We ran PBE0-D3(BJ)/SMD//B3LYP-D4 on the aqueous oxidation of the Ge-Si bond of GeH2-Si on an edge of a ten-atom cage cut from silicon and capped with H, as on a (100) face, with Si elsewhere (a cluster model of SiGe) by HO2⁻ (3 further explicit waters, etchant at 1 mol/L, multistep oxidation) (remark: this method missed its lab check; the change with temperature is unreliable; ωB97M-V's barriers for Ge and SiGe are far above those from measured etch rates) and found that its log10(k_Eyring/s⁻¹) per bond at 80 °C with 1 mol/L etchant is 3.8.
We ran HSE06 on a vacancy–As defect pair (Va_O–As_Si) in alpha-quartz SiO2 (ground-state structure at each charge state q) (remark: the supercell may bias an open shell's anisotropy; not checked against measurements) and found that its formation energy sensitivity to equibiaxial tensile strain in the (001) plane for the defect with charge 0, ∂E_form/∂ε is 12 meV/%, its strain derivative of the defect formation energy for uniaxial stress along [100] (tensile strain positive), charge state 0, minimum over defect orientations is 0 meV/% and its strain sensitivity of the defect formation energy under [100] uniaxial tensile stress, signed maximum over orientations (q = 0) is 15 meV/%.
We ran HSE06 on YPtSn (space group Pnma) (at the r2SCAN equilibrium geometry, lattice constants ordered b < a < c) and found that its ballistic conductance per unit area across the (111) plane is 0.444 ×10¹⁵ S/m².
When 4H-SiC (P63mc) doped with bismuth to 3.0×10²¹ cm⁻³ (6.25% of the carbon sites) (r2SCAN cell dimensions of the dopant-free crystal, periodic neutral dopants, h site 4-fold coordinated by Si, local point group 3m, spin-orbit effects excluded) is calculated with HSE06 on r2SCAN geometries (remark: not checked against measurements; another form is close in energy, and other methods may prefer it; the valence band edge is ill-defined), the computed mean energy of the lowest majority-spin Bi p level in the gap (above the valence band edge) is 0.220 eV, the computed bottom of the lowest majority-spin Bi p level in the gap (above the valence band edge) is 0.150 eV, the computed top of the lowest majority-spin Bi p level in the gap (above the valence band edge) is 0.340 eV, the filling of the lowest majority-spin Bi p level in the gap is 100 % and the share on Bi of the lowest majority-spin Bi p level in the gap is 36 %.
When the gas-phase oxidative addition Ru(PhEt) + CH3OH → RuH(CH3O)(PhEt) (PhEt: ethylbenzene) is calculated with transition-state theory with Eckart tunneling on ωB97M-V//ωB97X-D3(BJ) (ωB97X-V for some structures) (remark: this method missed its lab check on rates; needs a change of spin, so may be far slower; may be far slower at low pressure), the log10 of the high-pressure rate constant k∞ (cm³ molecule⁻¹ s⁻¹) on the singlet potential energy surface at T = 100 °C is -16.1, the log10 of the high-pressure rate constant k∞ (cm³ molecule⁻¹ s⁻¹) on the singlet potential energy surface at T = 200 °C is -16.0, the log10 of the high-pressure rate constant k∞ (cm³ molecule⁻¹ s⁻¹) on the singlet potential energy surface at T = 300 °C is -15.9 and the log10 of the high-pressure rate constant k∞ (cm³ molecule⁻¹ s⁻¹) on the singlet potential energy surface at T = 400 °C is -15.8.
We ran r2SCAN+rVV10 on B:AlN (layered hexagonal, held planar, 25 cat.% B, full dopant columns along [0001]) (supercell of Al36B12N48, σij = 0 for all components) and found that its volume per cation site is 18.11 Å^3 and its c/a lattice parameter ratio is 1.457.
When HF-induced splitting of GeF3-SnH3 (GeSn model cluster) at its Ge–Sn bond under aqueous conditions (microsolvated by 3 extra waters, 1 mol/L etchant, associative route) is calculated with PBE0-D3(BJ)/SMD//B3LYP-D4 (remark: this method missed its lab check; in ωB97M-V/SMD it lies below a neighboring minimum, so is no barrier from that side), the Gibbs free energy of the fourth transition state (H transfer) relative to the separated reactants at 25 °C is 165.8 kJ/mol and the G(TS5) − G(separated reactants) for H transfer at 25 °C is 160.5 kJ/mol.
When hcp Ru(11-20) with one adsorbed N atom per cell (80 Å² surface cell) is calculated with LAK + Boltzmann transport (remark: the same calculation in r2SCAN missed its lab check), the 1 - p (0 for a specular surface) is 0.798, the one surface's contribution to (ρ − ρ0)d in a thick film, averaged over all current directions is 6.13 μΩ cm nm, the surface-scattering contribution to the resistivity–thickness product per surface, thick-film limit, current along [0001] is 3.07 μΩ cm nm, the surface-scattering contribution to the resistivity–thickness product per surface, thick-film limit, current along [1-100] is 9.19 μΩ cm nm, the diffuse surface scattering cross section per defect is 12.2 Å² and the Δ(ρt)/nd with nd in nm⁻² (clean surface as reference) is 0.93 μΩ cm nm.